Calculated properties

Task: estimate the r2SCAN result for the (001) face of orthorhombic cobalt(II) tellurite [Pnma] (t_film = 10.5 Å) (remark: not the ground state).
Answer: magnetic moment 0.6 μB per atom

Task: estimate the HSE06 result for the (101) surface of Mn2NiAl3 [P4/mmm] (8.0 Å film).
Answer: magnetic moment 1.2 μB per atom